- Si(100)-(2×1) slab with one OH at the same end of every dimer in a row and one H at the opposite end, surface Si atom (bonded to H and 2 Si, and to C of the adsorbate; 1.4 Å below the adsorbate-free surface's top heavy atom) beside reacted 3-hexyne (inserted into a surface Si-Si bond), coverage 0.85 × 10¹⁴ cm⁻²: r2SCAN+rVV10 (remark: other products may be lower) d(Si–H) 1.49 Å, bond distance R(Si–Si) 2.35 Å, Si–C bond length to the adsorbate 1.89 Å
- gas-phase reaction [InMe]2 → 2 InMe: ωB97M-V//PBE0-D3(BJ) ΔH_diss at 298 K 24.2 kJ mol⁻¹, reaction Gibbs free energy at 298 K and 1 bar -11 kJ mol⁻¹, reaction Gibbs free energy at 500 K and 1 bar -39 kJ mol⁻¹, reaction Gibbs free energy at 700 K and 1 bar -68 kJ mol⁻¹
- 3C-SiC in F-43m, Ni on C's site, charge +2, Ni relaxed off the site, like an interstitial beside a vacancy, no free-carrier scattering: PBEsol (partly with r2SCAN force constants) + T-matrix and Boltzmann transport (remark: the same calculation in r2SCAN missed its lab check on dopants that give free carriers; the defect's scattering is probably a little low; may not be converged in the phonon mesh; rough, as it's largely extrapolated to long waves; from a small supercell, whose images affect the defect strongly) phononic thermal conductivity at room temperature with 1 × 10²¹ defects per cubic centimetre 56.4 W/mK
- the gas-phase ion-pair formation e⁻ + BMe2(NMe3) → BMe(NMe3)⁺ + CH3⁻ + e⁻: CCSD(T)//ωB97X-D3(BJ) (remark: not checked against measurements) 0 K thermochemical limit for the reaction 8.90 eV
- aqueous cleavage of the B-O bond of [B(OH)F2-OSiH3]⁻ (a cluster model of borosilicate glass) by F⁻, explicit solvation by 3 extra waters, 1 molar etchant, dissociative channel: B3LYP-D4/C-PCM (remark: this method missed its lab check; continuum solvation is poor at so high a charge) free energy rise between the two structures that determine the ωB97M-V barrier (25 °C) 123.6 kJ mol⁻¹
- Hf2Ni3Si4 in Cmce, at the r2SCAN equilibrium geometry, lattice constants ordered a < c < b: LAK + Boltzmann transport with a constant mean free path (remark: not checked against measurements) orbital MR (B ⊥ I, Bλ = 100 T nm, three-axis average) 1.9 %, orbital MR (B ⊥ I, Bλ = 1000 T nm, three-axis average) 47 %, longitudinal orbital magnetoresistance Δρ/ρ at Bℓ = 100 T nm, averaged over three axes 0.70 %, longitudinal orbital magnetoresistance Δρ/ρ at Bℓ = 1000 T nm, averaged over three axes 14 %
- Si-terminated bare CoSi2(111) surface (outermost trilayer Si-Co-Si), Sn atom (bonded to 4 N, and to Co and Si of the surface) of intact adsorbed Sn(NMe2)4, coverage 0.91 × 10¹⁴ cm⁻²: PBEsol ΔSCF on r2SCAN+rVV10 geometries (remark: its lab check passed, but had no case like this; partly dissociated, with a bond stretched by over 18%; its calibration, in a metal, may not carry over; at best metastable, as a reacted form is lower) Fermi-referenced Sn 3d5/2 XPS binding energy calibrated to a single measured peak 485.97 eV
- F on O's site in amorphous In-Zn oxide (In:Zn = 2:1), charge +1, as a fluoride ion, with F bonded to In at 2.06 Å, In at 2.17 Å: r2SCAN (remark: a learned potential made the glass) highest local vibrational mode frequency of the defect (harmonic, frozen host) 489 1/cm, Bader partial charge on that fluorine -0.80 e
- beta-silicon nitride in P63/m, P_Si–O_i, charge -1, Cs symmetry, local vibrational mode: the highest of 2 found about its light atoms, mainly a stretch of P-O: r2SCAN (remark: may lie within the host's longitudinal optical band) isotopic shift in harmonic frequency when the defect's ¹⁶O is replaced by ¹⁸O -38.2 1/cm
- wurtzite AlN with Ca on 16.7% of the cation sites and Zr on 16.7% of the cation sites, stress-free, one quasi-random Al32Ca8Zr8N48 cell: LDA (remark: the same calculation in r2SCAN+rVV10 missed its lab check) high-frequency dielectric constant perpendicular to the c axis 5.56, ε∞ (E ∥ c) 5.75
- decomposition of surface-bound CH2C(C)C to surface-bound CHC(C)C and hydrogen adatom on Ru(10-15): r2SCAN+rVV10//rev-vdW-DF2 (remark: not checked against measurements) surface reaction energy ΔE, each adsorbate in its own cell 0.61 eV
- H adsorbed on clean RuAl(110), coverage 12.0 nm⁻², 1.00 nm² slab cell: r2SCAN+rVV10 (remark: r2SCAN+rVV10's magnetism here may be an artefact) number of severed backbonds in the slab cell 0.0